Computed values

compound; space group; system; method; result
orthorhombic AlB2W2(001) surface; Pmmn; -; the study of adsorption in HSE06 (starting from r2SCAN's structures); adsorption energy of H by HSE06 -0.93 eV
trigonal BiPtTe; P3m1; -; r2SCAN+D4; formation energy -0.36 eV/atom
monoclinic O5TeZr; C2/c; -; r2SCAN; "density 5.62 g/cm³; energy above competing phases -33 meV/atom; cohesive energy 5.33 eV/atom"
hollandite-type manganese dioxide; -; -; a learned potential, on slabs that it relaxed and DFT didn't; "mean surface energy of the equilibrium shape, from slabs that a learned potential relaxed and DFT didn't 1.14 J/m²; share of the equilibrium shape on its main form of face, from slabs that a learned potential relaxed and DFT didn't 34 %; flatness of the equilibrium shape, from slabs that a learned potential relaxed and DFT didn't 1; elongation of the equilibrium shape, from slabs that a learned potential relaxed and DFT didn't 1.62; sphericity of the equilibrium shape, from slabs that a learned potential relaxed and DFT didn't 0.91"
orthorhombic AsNiO4Sb; Pmc21; -; r2SCAN+U; formation energy -1.41 eV/atom
monoclinic Cd12Hg5S12Se6Sn; Cm; -; r2SCAN+rVV10; "shear modulus 13 GPa; Young's modulus 35 GPa"
rhombohedral Al2Co3O8; R-3m; -; r2SCAN; bulk modulus 218 GPa
monoclinic FO4PSn; C2/c; -; HSE06; computed band gap 5.05 eV
majindeite (Mg2Mo3O8); -; -; r2SCANh; computed band gap 2.78 eV
NaTa7Nb2C9; P2/m; -; r2SCAN; "shear modulus 185 GPa; Young's modulus 449 GPa"
monoclinic Mg11O21V10; C2/m; -; r2SCAN; volume 9.6 Å³/atom
orthorhombic Ge4InKS4Se6; C2221; -; r2SCAN+rVV10; "density 3.69 g/cm³; energy above competing phases 11 meV/atom; cohesive energy 3.54 eV/atom"
orthorhombic NiSnYb(210) surface; Pnma; non-spin-polarized; r2SCAN; surface energy 1.14 J/m2
β-calcium metasilicate; P-1; N substituting for O (N_O); r2SCAN, against HSE06's band edges; "defect's donor level, below the conduction-band bottom 5.47 eV; defect's acceptor level, above the valence-band top 2.84 eV; depth of N's deepest level 2.84 eV"
trigonal Br6HfMg; P-31c; -; r2SCAN+rVV10; bulk modulus 16 GPa
monoclinic BiNaSe2Sr3; C2; -; r2SCAN; formation energy -1.60 eV/atom